{"formula": "terbium scandium selenide (TbScSe2)", "sg": "C2/m, monoclinic", "case": "(201) surface plane", "xc": "DFT-r2SCAN", "surface energy per unit area [J/m2]": 0.70}
{"formula": "MoGeSi", "sg": "P3212", "case": "(11-21) surface", "xc": "DFT-r2SCAN", "surface energy per unit area [J/m2]": 1.62}